DFT results

r2SCAN+rVV10 predicts that a Cl atom (bonded to 2 Cu of the surface) of the adsorbed product of the step MoCl5 → MoCl4* + Cl* on bare Cu(110) (coverage 0.93 per nm²) (remark: the product may have lower forms) has a bond length Cl-Cu (to the surface) of 2.23 Å and a height above the adsorbate-free surface's top heavy atom of 1.9 Å.